Calculated properties

formula & space group & functional & result \\
\hline
ordered In0.5Ga0.25Al0.25As & P-4m2 & PET-OMAD-S (machine-learned potential) & shear modulus (Hill average) 28.72 GPa; Young's modulus (Hill average) 74.16 GPa; elastic constant C11 105.9 GPa; elastic constant C12 24.98 GPa; elastic constant C13 46.40 GPa; elastic constant C33 84.86 GPa \\
TiCoAl5 & P4/mmm & PET-OMat-S (machine-learned potential) & shear modulus (Hill average) 70.05 GPa; Young's modulus (Hill average) 172.4 GPa; elastic constant C11 204.8 GPa; elastic constant C12 52.76 GPa; elastic constant C13 60.21 GPa; elastic constant C33 203.8 GPa \\
ordered Ge0.125Si0.875 & Pmm2 & PBEsol & shear modulus (Hill average) 60.61 GPa; Young's modulus (Hill average) 148.7 GPa; Poisson's ratio (Hill average) 0.227; Vickers hardness (empirical estimate) 9.152 GPa; longitudinal speed of sound in a polycrystal 7.906 km/s \\
Y2PdCd & P4/mmm & PET-OMAD-S (machine-learned potential) & shear modulus (Hill average) 29.07 GPa; Young's modulus (Hill average) 77.25 GPa; elastic constant C11 108.8 GPa; elastic constant C12 59.39 GPa; elastic constant C13 61.03 GPa; elastic constant C33 96.76 GPa \\
Ag3Cd2BiO6 & C2/m & MACE-MPA-0 (machine-learned potential) & shear modulus (Hill average) 22.40 GPa; Young's modulus (Hill average) 61.67 GPa; Poisson's ratio (Hill average) 0.377; longitudinal speed of sound in a polycrystal 3.995 km/s; transverse speed of sound in a polycrystal 1.777 km/s; elastic Debye temperature 233.8 K \\
ordered In0.5Ga0.5S & P3m1 & PET-OMat-S+D3(BJ) (machine-learned potential) & shear modulus (Hill average) 17.14 GPa; Young's modulus (Hill average) 42.93 GPa; elastic constant C11 86.83 GPa; elastic constant C12 28.22 GPa; elastic constant C13 11.26 GPa; elastic constant C33 28.91 GPa \\
Ta3MoGa2C2 & P3m1 & MACE-MPA-0 (machine-learned potential) & shear modulus (Hill average) 100.0 GPa; Young's modulus (Hill average) 252.8 GPa; elastic constant C11 322.7 GPa; elastic constant C12 120.7 GPa; elastic constant C13 123.5 GPa; elastic constant C33 238.0 GPa \\
ordered ScAs0.75Sb0.25 & Cmmm & PET-OMAD-S (machine-learned potential) & shear modulus (Hill average) 45.63 GPa; Young's modulus (Hill average) 115.2 GPa; Poisson's ratio (Hill average) 0.263; longitudinal speed of sound in a polycrystal 5.215 km/s; transverse speed of sound in a polycrystal 2.959 km/s; elastic Debye temperature 355.2 K \\
W2NbIr & Ama2 & PET-OMAD-S (machine-learned potential) & shear modulus (Hill average) 112.6 GPa; Young's modulus (Hill average) 297.8 GPa; Poisson's ratio (Hill average) 0.322; longitudinal speed of sound in a polycrystal 5.001 km/s; transverse speed of sound in a polycrystal 2.560 km/s; elastic Debye temperature 340.4 K \\
L12 Cu3Ag & Pm-3m & EAM (force field) & shear modulus (Hill average) 20.07 GPa; Young's modulus (Hill average) 56.66 GPa; elastic constant C11 116.1 GPa; elastic constant C12 102.9 GPa; elastic constant C44 40.37 GPa; Poisson's ratio (Hill average) 0.412 \\
Au2Ag & Immm & PET-OMAD-S (machine-learned potential) & shear modulus (Hill average) 30.55 GPa; Young's modulus (Hill average) 85.40 GPa; Poisson's ratio (Hill average) 0.398; longitudinal speed of sound in a polycrystal 3.306 km/s; transverse speed of sound in a polycrystal 1.361 km/s; elastic Debye temperature 178.9 K \\
Mg4Zn3O7 & I4/mmm & PBEsol & shear modulus (Hill average) 98.11 GPa; Young's modulus (Hill average) 247.3 GPa; elastic constant C11 315.5 GPa; elastic constant C12 79.64 GPa; elastic constant C13 120.7 GPa \\